Simulation summary

Compound & Space group & Case & lab value & Method & Remark & Calculated band gap [eV] \\
\hline
rock-salt SnTe & Fm-3m & -2.4% uniaxial strain along [001] & unstrained SnTe (NaCl type, Fm-3m): band gap 0.18 eV (300 K) & HSE12 & - & 0.19 \\
CTe2 & P42/mnm & - & - & GW (G0W0 from HSE06) & - & 2.47 \\
Ba3CaO4 & Cmmm & - & - & PBE0 & - & 3.93 \\
Lu2SnO & P4/nmm & - & - & r2SCAN-L & - & 0.00 \\
LaLu2TaO7 & Cmcm & (001) biaxial strain, ε∥ = +1.5%, ε⊥ = 0 & - & r2SCAN0 & - & 6.18 \\
Ga2TeS & R3m & under uniaxial strain of -2% in the [1-100] direction & - & rev-vdW-DF2 & - & 0.46 \\
NbMnGaC & P-6m2 & in the VMnGaC lattice & - & DFT-PBEsol & - & 0.00 \\
La2NiZrO6 & R-3 & - & - & DFT-HSE06 & not the ground state & 4.96 \\
Cs4Li2PBi & Amm2 & - & - & DFT-r2SCAN & - & 1.15 \\
Re3Co & P63/mmc & in the Mn3Co lattice & - & DFT-PBEsol & - & 0.00 \\
LiNbO3-type ZnTiO3 & R3c & - & ZnTiO3 (R-3): band gap 3.1 eV & DD-r2SCANH & - & 4.86 \\
Ge2SiC & R-3m & at p = 1.5 GPa & - & r2SCAN+rVV10 & - & 0.00 \\
Se & C2/c & (001)-plane biaxial strain: +1% & unstrained Se (P3121): band gap 1.74 eV & HSE06+D3(BJ) & - & 1.78 \\
Sr6Ga2O & Fm-3m & - & - & WC & - & 0.00 \\
TaZnCd2In3 & C2/m & in the VZnCd2In3 lattice & - & DFT-r2SCAN & - & 0.00 \\
Mo2SSeTe2 & P3m1 & - & - & GW (G0W0 from r2SCAN) & - & 0.54 \\
Si3GeC2 & Cmc21 & under uniaxial strain of +0.5% in the [100] direction & - & GLLB-SC & - & 1.91 \\
YSc2ZnN & P4/mmm & - & - & DFT-PBEsol & - & 0.00 \\
Pb3Cd2S5 & I4/mmm & - & - & DFT (LDA) & doubtful: the gap is so narrow that the bands may be crossed or inverted & 0.07 \\
Fr2Pt2Br3Cl3 & R-3m & - & - & MVS & doubtful: a missing or small moment may come from starting with too little spin, or none & 0.00 \\
CsRbK2Sr4Bi4 & I4mm & - & - & GLLB-SC & - & 2.11 \\
PbCdSe2 & Amm2 & - & - & DFT (LDA) & - & 0.00 \\
Hf3TiCr2Si4 & Amm2 & +2% axial strain along [100] at fixed cross-section & - & DFT-r2SCAN & - & 0.00 \\
ScPbIO6 & P312 & in the GaPbIO6 lattice & - & DFT-PBEsol & - & 1.73 \\